rhombohedral LaAlO₃(101̄4) on a tetragonal CuGaSe₂(110) substrate; r2SCAN+rVV10 with HSE06 band edges; valence band discontinuity ΔEv (positive if higher in LaAlO₃) -3.27 eV; conduction band discontinuity ΔEc (positive if higher in LaAlO₃) 0.605 eV
I-42d ZnSnAs2(101) on P-3m1 MgBr2(0001); r2SCAN+rVV10 with HSE06 band edges; valence band discontinuity ΔEv (positive if higher in ZnSnAs₂) 2.98 eV; conduction band discontinuity ΔEc (positive if higher in ZnSnAs₂) -1.84 eV
hexagonal WS₂(0001) on an α-GaGeTe(0001) substrate; r2SCAN+rVV10 with HSE06 band edges; valence band discontinuity ΔEv (positive if higher in WS₂) -0.590 eV; conduction band discontinuity ΔEc (positive if higher in WS₂) 0.110 eV
tetragonal MgSiAs₂(001) on a tetragonal Ba₄As₂O(001) substrate; r2SCAN+rVV10 with HSE06 band edges; valence band discontinuity ΔEv (positive if higher in MgSiAs₂) -1.08 eV; conduction band discontinuity ΔEc (positive if higher in MgSiAs₂) -0.458 eV
P21/c TlAsS2(001) on C2/m Ga2O3(100); r2SCAN+rVV10 with HSE06 band edges; valence band discontinuity ΔEv (positive if higher in TlAsS₂) 1.91 eV; conduction band discontinuity ΔEc (positive if higher in TlAsS₂) -0.103 eV
tetragonal CuInSe₂(101) on a tetragonal InGaSb₂(100) [zincblende (110)] substrate; r2SCAN+rVV10 with HSE06 band edges; valence band discontinuity ΔEv (positive if higher in CuInSe₂) -0.637 eV; conduction band discontinuity ΔEc (positive if higher in CuInSe₂) -0.00761 eV
cubic ZrO₂(111) on a trigonal SnS₂(0001) substrate, lattice match 2; r2SCAN+rVV10 with HSE06 band edges; valence band discontinuity ΔEv (positive if higher in ZrO₂) -0.356 eV; conduction band discontinuity ΔEc (positive if higher in ZrO₂) 2.36 eV
R-3m CuAlO2(01-12) on I4/mmm Ca4P2O(001); r2SCAN+rVV10 with HSE06 band edges; valence band discontinuity ΔEv (positive if higher in CuAlO₂) -1.61 eV; conduction band discontinuity ΔEc (positive if higher in CuAlO₂) -0.153 eV
hexagonal MnTe(112̄0) on a scheelite-type ZrGeO₄(001) substrate; r2SCAN+rVV10 with HSE06 band edges; valence band discontinuity ΔEv (positive if higher in MnTe) 4.52 eV; conduction band discontinuity ΔEc (positive if higher in MnTe) -0.241 eV
orthorhombic MoO₃(100) on a cubic InAs(100) substrate; r2SCAN+rVV10 with HSE06 band edges; valence band discontinuity ΔEv (positive if higher in MoO₃) -2.69 eV; conduction band discontinuity ΔEc (positive if higher in MoO₃) 0.223 eV
cubic PbSe(111) on an orthorhombic PdP₂O₆(210) substrate; r2SCAN+rVV10 with HSE06 band edges; valence band discontinuity ΔEv (positive if higher in PbSe) 1.67 eV; conduction band discontinuity ΔEc (positive if higher in PbSe) -1.97 eV
tetragonal TlInTe₂(100) on an orthorhombic P(010) substrate; r2SCAN+rVV10 with HSE06 band edges; valence band discontinuity ΔEv (positive if higher in TlInTe₂) -0.775 eV; conduction band discontinuity ΔEc (positive if higher in TlInTe₂) -0.255 eV
cubic BeS(111)B on a trigonal La₂O₃(0001) substrate, lattice match 2; r2SCAN+rVV10 with HSE06 band edges; valence band discontinuity ΔEv (positive if higher in BeS) 0.674 eV; conduction band discontinuity ΔEc (positive if higher in BeS) -0.522 eV
cubic ZnS(110) on a fergusonite GdNbO₄(010) substrate; r2SCAN+rVV10 with HSE06 band edges (remark: 4f levels left out); valence band discontinuity ΔEv (positive if higher in ZnS) 2.28 eV; conduction band discontinuity ΔEc (positive if higher in ZnS) 0.499 eV
antifluorite Mg₂Si(110) on a rock-salt NaI(110) substrate; r2SCAN+rVV10 with HSE06 band edges; valence band discontinuity ΔEv (positive if higher in Mg₂Si) 3.24 eV; conduction band discontinuity ΔEc (positive if higher in Mg₂Si) -0.695 eV
cubic SrS(100) on an orthorhombic InOF(101) substrate, lattice match 2; r2SCAN+rVV10 with HSE06 band edges; valence band discontinuity ΔEv (positive if higher in SrS) 2.66 eV; conduction band discontinuity ΔEc (positive if higher in SrS) 2.93 eV
SnSe(010) [Cmcm] on an orthorhombic LaOS(201) substrate; r2SCAN+rVV10 with HSE06 band edges; valence band discontinuity ΔEv (positive if higher in SnSe) 1.10 eV; conduction band discontinuity ΔEc (positive if higher in SnSe) -0.924 eV
P-3m1 Nd2O2Se(01-11) on F-43m InSb(110); r2SCAN+rVV10 with HSE06 band edges (remark: 4f levels left out); valence band discontinuity ΔEv (positive if higher in Nd₂O₂Se) -1.54 eV; conduction band discontinuity ΔEc (positive if higher in Nd₂O₂Se) 1.35 eV
cubic TiNiSn(110) on a zinc-blende AlSb(100) substrate, lattice match 2; r2SCAN+rVV10 with HSE06 band edges; valence band discontinuity ΔEv (positive if higher in TiNiSn) 0.0523 eV; conduction band discontinuity ΔEc (positive if higher in TiNiSn) -0.907 eV
P-3m1 SrMg2Sb2(0001) on F-43m GaAs(111)B; r2SCAN+rVV10 with HSE06 band edges; valence band discontinuity ΔEv (positive if higher in SrMg₂Sb₂) -0.549 eV; conduction band discontinuity ΔEc (positive if higher in SrMg₂Sb₂) -0.560 eV
rock-salt KI(110) on an orthorhombic Sb₂Se₃(100) substrate; r2SCAN+rVV10 with HSE06 band edges; valence band discontinuity ΔEv (positive if higher in KI) -0.731 eV; conduction band discontinuity ΔEc (positive if higher in KI) 2.64 eV
tetragonal InGaAs₂(001) [zincblende (100)] on a tetragonal AgIn₅Se₈(001) substrate; r2SCAN+rVV10 with HSE06 band edges; valence band discontinuity ΔEv (positive if higher in InGaAs₂) 1.54 eV; conduction band discontinuity ΔEc (positive if higher in InGaAs₂) 0.921 eV
rhombohedral BiAlO₃(112̄0) on a tetragonal CuAlS₂(110) substrate; r2SCAN+rVV10 with HSE06 band edges; valence band discontinuity ΔEv (positive if higher in BiAlO₃) -1.96 eV; conduction band discontinuity ΔEc (positive if higher in BiAlO₃) -1.41 eV
tetragonal Ca₂ZnN₂(001) on a monoclinic Sb₂AsS₂(201̄) substrate; r2SCAN+rVV10 with HSE06 band edges; valence band discontinuity ΔEv (positive if higher in Ca₂ZnN₂) 0.0225 eV; conduction band discontinuity ΔEc (positive if higher in Ca₂ZnN₂) 1.01 eV
Pnma GdGaO3(100) on Pnma GeSe(001), fit 2; r2SCAN+rVV10 with HSE06 band edges (remark: 4f levels left out); valence band discontinuity ΔEv (positive if higher in GdGaO₃) -3.51 eV; conduction band discontinuity ΔEc (positive if higher in GdGaO₃) 0.978 eV
Pnma NdGaO3(001) on R-3m Sr3V2O8(01-12); r2SCAN+rVV10 with HSE06 band edges (remark: 4f levels left out); valence band discontinuity ΔEv (positive if higher in NdGaO₃) 0.531 eV; conduction band discontinuity ΔEc (positive if higher in NdGaO₃) 0.974 eV
rhombohedral BaTiO₃(112̄0) on a tetragonal CuInSe₂(110) substrate; r2SCAN+rVV10 with HSE06 band edges; valence band discontinuity ΔEv (positive if higher in BaTiO₃) -2.72 eV; conduction band discontinuity ΔEc (positive if higher in BaTiO₃) 0.201 eV
β-KBiS₂(101̄4) on a cubic GaAs(110) substrate; r2SCAN+rVV10 with HSE06 band edges; valence band discontinuity ΔEv (positive if higher in KBiS₂) -1.55 eV; conduction band discontinuity ΔEc (positive if higher in KBiS₂) -1.16 eV
β-KBiS₂(112̄0) on a rhombohedral GeTe(112̄0) substrate; r2SCAN+rVV10 with HSE06 band edges; valence band discontinuity ΔEv (positive if higher in KBiS₂) -1.83 eV; conduction band discontinuity ΔEc (positive if higher in KBiS₂) -0.840 eV
Fm-3m AgBr(110) on P42/mnm SnO2(110), fit 3; r2SCAN+rVV10 with HSE06 band edges; valence band discontinuity ΔEv (positive if higher in AgBr) 2.42 eV; conduction band discontinuity ΔEc (positive if higher in AgBr) 1.51 eV
eulytite-type Bi₄Ge₃O₁₂(110) on a cubic Si(110) substrate; r2SCAN+rVV10 with HSE06 band edges; valence band discontinuity ΔEv (positive if higher in Bi₄Ge₃O₁₂) -2.98 eV; conduction band discontinuity ΔEc (positive if higher in Bi₄Ge₃O₁₂) 0.488 eV
orthorhombic RuGa₂(010) on a cubic GaN(100) substrate; r2SCAN+rVV10 with HSE06 band edges; valence band discontinuity ΔEv (positive if higher in RuGa₂) 2.23 eV; conduction band discontinuity ΔEc (positive if higher in RuGa₂) -0.188 eV